First-principles data

* ZrSnGeSiO8 (space group Imm2): DFT (LDA) volume 10.2 Å3/atom